Simulation summary

Formula	System	Functional	TS bond length of the new H-Ge bond [Å]	TS bond length of the scissile Sb-H bond [Å]	Lower bound for the imaginary frequency ν‡ at the saddle point [1/cm]
otherwise clean Si(001)-2×1, with its top layer of Ge	reaction SbH* → Sb* + H* (decomposition of an adsorbed fragment; the group's H moves to a surface Ge atom that is bonded to its site) bridging neighbouring atoms of two dimers in one row (Ge and Ge), 2.36 nm² cell	r2SCAN+rVV10	1.93	1.92	229